LiPRuZr (space group F-43m, cubic); PBEsol; hole effective mass m_h* harmonically averaged over directions 0.648 mₑ; polycrystalline shear modulus in the Voigt-Reuss-Hill approximation 63.79 GPa; modulus of elasticity (Hill average) 169.7 GPa; elastic stiffness coefficient c11 224.7 GPa; elastic stiffness coefficient c12 136.9 GPa
H2As2ZrO6 (space group P-3); r2SCAN; hole effective mass m_h* harmonically averaged over directions 1.177 mₑ
Al4As3GaP2 (space group I-4m2, tetragonal); LMBJ; hole effective mass m_h* harmonically averaged over directions 0.325 mₑ
Cu2GaAlTe4 (space group I-4); MS-B86bl; hole effective mass m_h* harmonically averaged over directions 0.200 mₑ
CsAlS2 (space group C2/c); r²SCAN+D4; hole effective mass m_h* harmonically averaged over directions 1.885 mₑ; ω_max(Γ) of the simulation cell 528.4 1/cm
Ag4Au4S3Se (space group Cm, monoclinic); optB86b-vdW (remark: doubtful); hole effective mass m_h* harmonically averaged over directions 0.280 mₑ
GeS4Si (space group I4_1/a, tetragonal); r²SCAN+D3(BJ); hole effective mass m_h* harmonically averaged over directions 0.939 mₑ; ω_max(Γ) of the simulation cell 595.5 1/cm; energy of mixing ΔE_mix (reference states: GeS2 and SiS2, both in space group P42/nmc) -4.088 meV/atom
BePRb (space group P6_3/mmc, hexagonal); r2SCAN; hole effective mass m_h* harmonically averaged over directions 0.413 mₑ
InPSr (space group P3m1, trigonal); PBEsol; hole effective mass m_h* harmonically averaged over directions 0.248 mₑ; polycrystalline shear modulus in the Voigt-Reuss-Hill approximation 25.99 GPa; modulus of elasticity (Hill average) 64.74 GPa; elastic stiffness coefficient c11 86.43 GPa; elastic stiffness coefficient c12 23.40 GPa
Al2As2InSb (space group P3m1, trigonal); PBEsol (remark: doubtful: the gap is so narrow that the bands may be inverted); hole effective mass m_h* harmonically averaged over directions 0.111 mₑ
ClI3PbTl2 (space group Cm, monoclinic); MVS (remark: doubtful); hole effective mass m_h* harmonically averaged over directions 1.258 mₑ
Al4As3Sb (space group R3m, rhombohedral); mBJ; hole effective mass m_h* harmonically averaged over directions 0.312 mₑ
Rb2SrCdCl6 (space group Fm-3m); r2SCAN (remark: doubtful: two programs disagree under PBEsol); hole effective mass m_h* harmonically averaged over directions 1.891 mₑ
MgP3SbSn2Zn (space group P1, triclinic); r2SCAN; hole effective mass m_h* harmonically averaged over directions 0.184 mₑ; ω_max(Γ) of the simulation cell 363.5 1/cm; energy of mixing ΔE_mix (reference states: Zn2Sn2P3Sb and Mg2Sn2P3Sb, both in space group C2) 7.951 meV/atom
MnPbSr2Te4 (space group P2/m, monoclinic); r2SCAN (remark: doubtful); hole effective mass m_h* harmonically averaged over directions 0.406 mₑ
IrKS2 (space group R3m, rhombohedral); TASK; hole effective mass m_h* harmonically averaged over directions 0.985 mₑ